With r2SCAN meta-GGA, we obtain for Mg on B's site next to interstitial H in BN in F-43m (charge -2, atom: B with 1 H at 1.16 Å and 3 N at 1.52 to 1.58 Å, 1.2 Å from the defect) a net Bader charge on B in the ground state of 2.12 e and a change in B Bader charge relative to the perfect crystal of -0.07 e.

With r2SCAN on r2SCAN+rVV10 geometries, we obtain for a B atom (bonded to 4 H, and to 3 Ru of the surface) of intact adsorbed BH3 on ruthenium (0001) bearing a complete H adlayer in the fcc positions (surface coverage 0.99 nm⁻²) (remark: a bond of the surface opens) a net Bader charge of the boron atom in the ground state of 1.36 e, a Bader charge of B with the core hole (hole charge included) of -0.28 e and a screening electrons gained by the adsorbate with the core hole (Bader count, which overstates charge transfer) of 0.85.